Simulation summary

Compound  Case  Theory  Remark  Result
S on As's site with added H near the interface of Al2O3 on As-terminated In0.5Ga0.5As(001)  4.0 Å into the In0.5Ga0.5As from interface 1, the upper As-terminated (001) face of In0.5Ga0.5As against Al2O3  HSE06 hybrid DFT  one site in one model; one charge is only metastable; its depth differs with its charge; this method missed its lab check  transition level above valence band of In0.5Ga0.5As (+2/+1) 0.70 eV
V_PF complex close to the In<sub>0.5</sub>Ga<sub>0.5</sub>As(pseudomorphic)/InP(001) interface  at a depth of 2.3 Å in the InP from interface 1  r2SCAN meta-GGA  one site in one model; one charge is only metastable; includes a wider rearrangement of the stack; the same calculation in HSE06 missed its lab check  transition level above valence band of In0.5Ga0.5As (+1/0) -0.26 eV